magnesium titanium boride (MgTiB₄) in #191, (112̄0) slab, 9.0 Å slab / LDA / surface energy 3.72 J/m²
trigonal Te(101̄1) slab in #152, 17.9 Å slab / GGA-PBEsol / surface energy 0.62 J/m²